DFT results

r²SCAN with spin-orbit coupling run on Cd8 Hg1 Mg3 Te12 in No. 1 finished: Rashba contribution to the spin texture at the conduction band edge (r2SCAN) = 28 %, fraction of the CBM spin texture along a single axis (r2SCAN) = 92 %, overall weight of one spin axis in the CB-edge spin texture with the r2SCAN meta-GGA = 92 %, valley splitting energy at the top of the valence band with the r2SCAN meta-GGA = 0.000 meV
r²SCAN with spin-orbit coupling run on Ba4 Bi2 O1 in No. 107 finished: Rashba contribution to the spin texture at the conduction band edge (r2SCAN) = 0.00 %, valley splitting energy at the top of the valence band with the r2SCAN meta-GGA = 0.000 meV